Calculated properties

Task: estimate the r²SCAN result for SrNiO2 (Cmcm).
Answer: density 5.36 g/cm3 and E_coh 5.08 eV/atom

Q: What does r²SCAN give for NaBa3Ca3 (I4mm)?
A: The density is 2.50 g/cm3, the energy relative to the most stable decomposition products is 27 meV atom⁻¹, the E_coh is 1.91 eV/atom and the density of states at the Fermi level is 0.74 per eV per atom.